Calculated properties

DFT-r2SCAN run on amorphous Ga-Zn oxide (Ga:Zn = 1:2), O atom (bonded to 1 Ga and 2 Zn; 2.84 Å from the defect) at an O vacancy holding one H (charge +1; as H on metal; the missing O was bonded to 1 Ga and 3 Zn; nearest metals Zn at 1.7 Å, Zn at 2.3 Å, Zn at 2.5 Å, Zn at 2.6 Å and Ga at 3.3 Å) (remark: not checked against measurements; a learned potential made the glass; includes a lasting rearrangement of the glass; without the cell's charged background, about 0.2 eV higher per unit of positive charge; with the core hole its sign may differ) finished: initial-state O 1s core-level shift (CLS) from the mean O binding energy in the defect-free film = -0.08 eV, initial-state O 1s core-level binding energy shift relative to the same atom in the defect-free structure = 0.18 eV
harmonic transition-state theory on rev-vdW-DF2 run on elementary step CH2NH* → CHNH* + H* on the Al/Cu-terminated θ-CuAl2(101) surface (remark: this method missed its lab check on barriers) finished: log10(kf/s⁻¹) at 200 °C = 3.0, log10(kf/s⁻¹) at 300 °C = 4.9, log10(kf/s⁻¹) at 400 °C = 6.2, log10 of the reverse reaction rate per site in s⁻¹ at unit coverages and 300 °C = 7.1, log10 of the reaction probability per gas-surface collision at 300 °C = 0.0